r2SCAN gives YGeRuO6 in P-31c a shear modulus of 78 GPa and a Young's modulus (Y) of 204 GPa. r2SCAN+U predicts that spherocobaltite (cobaltous carbonate) has a shear modulus of 62 GPa and a Young's modulus (Y) of 160 GPa. r2SCAN gives Au₃HSe₂O₈ in C2/m a shear modulus of 11 GPa and a Young's modulus (Y) of 28 GPa. r2SCAN predicts that MgMn2Ga in I4/mmm has a shear modulus of 42 GPa and a Young's modulus (Y) of 104 GPa. r2SCAN+U predicts that Li₅Cr₆O₁₂ in C2/c has a shear modulus of 88 GPa and a Young's modulus (Y) of 217 GPa. r2SCAN predicts that HgNiO₃ in R-3c has a shear modulus of 72 GPa and a Young's modulus (Y) of 190 GPa. r2SCAN gives NiPd₅B in Cm a shear modulus of 44 GPa and a Young's modulus (Y) of 122 GPa. r2SCAN gives Mn2Pt in Cmmm a shear modulus of 75 GPa and a Young's modulus (Y) of 192 GPa. r2SCAN+rVV10 gives Cu₂MnWTe₅ in P-42₁m a shear modulus of 17 GPa and a Young's modulus (Y) of 41 GPa. r2SCAN predicts that Mn₂VO₅ in C2/c has a shear modulus of 53 GPa and a Young's modulus (Y) of 137 GPa. r2SCAN gives Mn₂N₃ in P-3m1 a shear modulus of 24 GPa and a Young's modulus (Y) of 64 GPa. r2SCAN predicts that Er2Mn3Co4B6 in R-3m has a shear modulus of 120 GPa and a Young's modulus (Y) of 287 GPa.